Simulation summary

LuAlO3 in R-3c / DFT-PBE (remark: doubtful) / average nearest-neighbor distance around Lu (CN = 3) 2.168 angstrom